Calculated properties

crystal, space group, theory, ε_∞ (r2SCAN)
stannite-type CuZn2InSe4, -, r²SCAN, 7.78
larnite (dicalcium silicate), -, r²SCAN, 3.10
orthorhombic potassium beryllium phosphate, "Pna21, orthorhombic", r²SCAN, 2.40
CuMg2GaS4, I-42m, r²SCAN, 5.21